DFT results

PBEsol on HSE06 geometries run on quartz (SiO2) (P3_221), substitutional Zr on the Si site adjacent to substitutional B on the Si site, charge 0, spin 1/2, about C1 symmetry, nucleus: Si with 4 O at 1.60 to 1.62 Å, 3.32 Å from the atom with the most spin finished: net spin on the atom (in its Voronoi cell) = 0.000 electrons
r²SCAN on HSE06 geometries run on c-Si, substitutional Se adjacent to substitutional B, charge 0, spin 1/2, about Cs symmetry, nucleus: Se with 1 B at 2.38 Å and 3 Si at 2.51 to 2.54 Å, part of the defect, 2.53 Å from the atom with the most spin (remark: probably depends on the cell's size) finished: net spin on the atom (in its Voronoi cell) = 0.013 electrons
r²SCAN on HSE06 geometries run on diamond-cubic Ge (Fd-3m), Mg on Ge's site, at the measured lattice, charge -1, spin 1/2, about Cs symmetry, nucleus: Ge with 4 Ge at 2.45 Å, 3.89 Å from the atom with the most spin (remark: not fully relaxed; probably depends on the cell's size; sensitive to the k-mesh) finished: net spin on the atom (in its Voronoi cell) = 0.025 electrons
PBEsol on HSE06 geometries run on ordered Hf0.5Zr0.5O2 (Pc), H at an interstitial site adjacent to substitutional La on the Hf site, polar orthorhombic phase, Hf and Zr in alternate (001) planes, charge +1, spin 1/2, about C1 symmetry, nucleus: Hf with 7 O at 2.03 to 2.25 Å, 2.09 Å from the atom with the most spin (remark: a lower, rearranged state exists) finished: net spin on the atom (in its Voronoi cell) = -0.008 electrons
PBEsol on HSE06 geometries run on hexagonal La2O3 (P-3m1), O vacancy adjacent to substitutional Hf on the La site, charge 0, spin 1/2, on the O site with 4 La at a mean 2.39 Å, about Cs symmetry, nucleus: La with 7 O at 2.37 to 2.88 Å, 3.75 Å from the atom with the most spin, mean of 2 alike (remark: this charge is never the stable one) finished: net spin on the atom (in its Voronoi cell) = 0.043 electrons
hybrid DFT (HSE06) run on ZB GaAs, substitutional Ir on the Ga site, charge +1, spin 1/2, about C3v symmetry, nucleus: Ga with 4 As at 2.45 to 2.46 Å, 8.07 Å from the atom with the most spin, mean of 3 alike (remark: sensitive to the k-mesh) finished: net spin on the atom (in its Voronoi cell) = 0.005 electrons, net s spin on the atom (in its PAW sphere) = 0.002 electrons, net p spin on the atom (in its PAW sphere) = 0.002 electrons, net d spin on the atom (in its PAW sphere) = 0.001 electrons
r²SCAN on HSE06 geometries run on monoclinic HfO2 (P21/c), S on O's site next to interstitial Cu, charge 0, spin 1/2, on the O site with 3 Hf at a mean 2.08 Å, about C1 symmetry, nucleus: Cu with 2 O at 1.98 to 2.31 Å, 1 S at 2.20 Å and 4 Hf at 2.65 to 2.84 Å, part of the defect and with the most spin (remark: this charge is never the stable one) finished: net spin on the atom (in its Voronoi cell) = 0.278 electrons
r²SCAN on HSE06 geometries run on monoclinic ZrO2 (P2_1/c), substitutional Ta on the Zr site adjacent to substitutional Si on the Zr site, charge 0, spin 1/2, about C1 symmetry, nucleus: Ta with 7 O at 1.95 to 2.27 Å, part of the defect, 3.74 Å from the atom with the most spin (remark: this charge is never the stable one) finished: net spin on the atom (in its Voronoi cell) = 0.012 electrons
r²SCAN on HSE06 geometries run on zinc blende InP, H at an interstitial site adjacent to substitutional B on the In site, charge 0, spin 1/2, about C3v symmetry, nucleus: In with 4 P at 2.56 to 2.57 Å, 10.76 Å from the atom with the most spin, mean of 3 alike (remark: this charge is never the stable one) finished: net spin on the atom (in its Voronoi cell) = 0.001 electrons
PBEsol on HSE06 geometries run on β-Si3N4, Ir at an interstitial site, charge 0, spin 1/2, about C1 symmetry, nucleus: Si with 4 N at 1.72 to 1.77 Å, 2.69 Å from the atom with the most spin finished: net spin on the atom (in its Voronoi cell) = -0.002 electrons
hybrid DFT (HSE06) run on cassiterite (SnO2), H at an interstitial site adjacent to substitutional Zn on the Sn site, charge 0, spin 1/2, about C1 symmetry, nucleus: Sn with 6 O at 2.05 to 2.08 Å, 4.85 Å from the atom with the most spin finished: net spin on the atom (in its Voronoi cell) = 0.000 electrons, net d spin on the atom (in its PAW sphere) = 0.001 electrons
hybrid DFT (HSE06) run on zinc-blende GaP (F-43m), Te on P's site next to a vacancy of Ga, charge -1, spin 1/2, about Cs symmetry, nucleus: Ga with 4 P at 2.35 to 2.38 Å, 2.35 Å from the atom with the most spin finished: net spin on the atom (in its Voronoi cell) = 0.006 electrons, net s spin on the atom (in its PAW sphere) = -0.003 electrons, net p spin on the atom (in its PAW sphere) = -0.005 electrons, net d spin on the atom (in its PAW sphere) = 0.010 electrons
r²SCAN on HSE06 geometries run on C (Fd-3m), N on C's site next to a vacancy of C, charge 0, spin 1/2, about Cs symmetry, nucleus: C with 4 C at 1.54 to 1.57 Å, 4.4 Å from the atom with the most spin, mean of 2 alike (remark: may be spin-contaminated) finished: net spin on the atom (in its Voronoi cell) = -0.033 electrons
r²SCAN on HSE06 geometries run on wurtzite AlN (P63mc), Li on Al's site next to Sc on Al's site, charge -1, spin 1/2, about Cs symmetry, nucleus: N with 3 Al at 1.82 to 1.85 Å and 1 Li at 1.95 Å, 3.21 Å from the atom with the most spin, mean of 2 alike finished: net spin on the atom (in its Voronoi cell) = 0.073 electrons
DD-PBE0 on HSE06 geometries run on wurtzite GaN (P63mc), Mn on Ga's site next to interstitial N, charge +1, spin 2, about Cs symmetry, nucleus: Mn with 5 N at 1.83 to 2.03 Å, part of the defect and with the most spin (remark: a state with opposed spins is lower; not HSE06's ground state) finished: net spin on the atom (in its Voronoi cell) = 3.078 electrons
PBEsol on HSE06 geometries run on 3C-SiC (F-43m), substitutional W on the Si site, 3C polytype, charge +1, spin 1/2, about D2d symmetry, nucleus: Si with 4 C at 1.88 to 1.89 Å, 4.36 Å from the atom with the most spin, mean of 4 alike (remark: not a gapped ground state in this method) finished: net spin on the atom (in its Voronoi cell) = 0.002 electrons
r²SCAN on HSE06 geometries run on ZrSiO4 (I41/amd), F on O's site next to a vacancy of O, charge -2, spin 1/2, about Cs symmetry, nucleus: Si with 2 O at 1.73 Å and 1 Zr at 2.52 Å, 2.52 Å from the atom with the most spin finished: net spin on the atom (in its Voronoi cell) = 0.186 electrons
r²SCAN on HSE06 geometries run on α-Al2O3 (R-3c), Si on Al's site next to Y on Al's site, charge 0, spin 1/2, about C3 symmetry, nucleus: Si with 3 O at 1.71 Å, part of the defect and with the most spin (remark: this charge is never the stable one) finished: net spin on the atom (in its Voronoi cell) = 0.484 electrons
PBEsol on HSE06 geometries run on rutile GeO2 (P4_2/mnm), substitutional Co on the Ge site, charge -2, spin 3/2, about D2h symmetry, nucleus: Co with 6 O at 2.01 Å, part of the defect and with the most spin finished: net spin on the atom (in its Voronoi cell) = 2.550 electrons
PBEsol on HSE06 geometries run on zinc blende Si0.5Ge0.5 (F-43m), substitutional Ir on the Si site, an ordered alloy, charge 0, spin 1/2, about C3v symmetry, nucleus: Si with 4 Ge at 2.39 to 2.40 Å, 4.03 Å from the atom with the most spin, mean of 3 alike finished: net spin on the atom (in its Voronoi cell) = 0.033 electrons
r²SCAN on HSE06 geometries run on HfSiO4 (I4_1/amd), antisite Si on the Hf sublattice adjacent to antisite Si on the Hf sublattice, charge -1, spin 1/2, about C1 symmetry, nucleus: Hf with 8 O at 2.06 to 2.31 Å, 3.19 Å from the atom with the most spin (remark: this charge is never the stable one) finished: net spin on the atom (in its Voronoi cell) = 0.000 electrons
hybrid DFT (HSE06) run on beta-Ga2O3, substitutional Zn on the Ga site adjacent to substitutional Hf on the Ga site, charge +1, spin 1/2, on the Ga site with 4 O at a mean 1.84 Å and the Ga site with 6 O at a mean 2.00 Å, about C1 symmetry, nucleus: Hf with 6 O at 1.97 to 2.18 Å, part of the defect, 4.7 Å from the atom with the most spin finished: net spin on the atom (in its Voronoi cell) = 0.000 electrons